Formula	Symmetry	Method	Atomic volume [Å³/atom]
In$_{2}$GeTe	I$\bar{4}$2d	HSE06+D3	31.2
BiAsO$_{3}$	Cc	HSEsol	17.0
titanium(III) phosphide	P6$_{3}$/mmc	GGA-PBEsol	15.0
AuAgICl	Cc	HSEsol	31.0
Zr$_{2}$HfC$_{2}$	P$\bar{3}$m1	r²SCAN	15.4
Sr7LaPt2	R-3m	r²SCAN	45.6
Rb8AuIn11	P63/m	r²SCAN	40.5
ordered Hg$_{0.2}$Cd$_{0.8}$O	I4/m	r²SCAN	13.3
UPdS2	P21/c, monoclinic	r²SCAN	19.6
TaLi$_{8}$O$_{6}$	P$\bar{1}$	r²SCAN	8.6
Ni$_{6}$CuO$_{12}$	I4$_{1}$/amd	r²SCAN	10.0
Ga$_{2}$ZnGeN$_{4}$	I$\bar{4}$2m	r²SCAN	11.4